{"compound": "tetragonal RhZr2Mg", "space_group": "P4mm, tetragonal", "system": "[110] axis strained uniaxially by +1.5%", "method": "MS-B86bl", "electronic density of states near the Fermi level (within about 0.2 eV) [states/eV per atom]": 0.498, "mean magnitude of the group velocity on the Fermi surface [10⁵ m/s]": 3.941, "elastic strain energy [meV per atom]": 1.644, "uniaxial normal stress (compression negative) [GPa]": 1.905}
{"compound": "WVSiN", "space_group": "Pmm2", "method": "PBEsol", "electronic density of states near the Fermi level (within about 0.2 eV) [states/eV per atom]": 0.559, "mean magnitude of the group velocity on the Fermi surface [10⁵ m/s]": 2.760, "arithmetic mean of the Voigt and Reuss shear moduli [GPa]": 100.2, "polycrystalline Young's modulus (Hill) [GPa]": 265.3, "direction-averaged ω_p [eV]": 3.406, "ρ_0λ averaged over transport directions [10⁻¹⁶ Ω m²]": 15.33}